First-principles data

With PBEsol, we obtain for the band of the Hf-Cl stretch of Cl bonded to Hf (one mode per cell) at the reacting site before the step O-HfCl2(OH)* + H2O → O-HfCl(OH)2* + HCl (earlier: HfCl4 binds at O-H and loses Cl as HCl, then H2O replaces the grafted group's Cl with OH, releasing HCl) on α-cristobalite SiO2(101) with 4.9 single silanols per nm² (1.6 nm² cell) (remark: such values missed their lab check in r2SCAN+rVV10; less sure, as it couples to atoms that were held) a harmonic wavenumber of 369 cm-1.